DFT results

According to HSE06, the nitrogen-yttrium pair (Nᵢ–Y_Al) in aluminum nitride (charge +1, spin 1, about C1 symmetry, nucleus: N with 1 N at 1.25 Å, 2 Al at 1.81 to 2.30 Å and 1 Y at 2.31 Å, part of the defect and with the most spin) has an isotropic ¹⁴N hyperfine coupling a of 15.4 MHz, an axial ¹⁴N hyperfine coupling b (A∥ = a + 2b) of -13.1 MHz, a quadrupole coupling eQVzz/h of ¹⁴N of -0.65 MHz, a field-gradient asymmetry η of 0.26, a net spin on the atom (in its Voronoi cell) of 0.940 electrons and a net s spin on the atom (in its PAW sphere) of 0.022 electrons.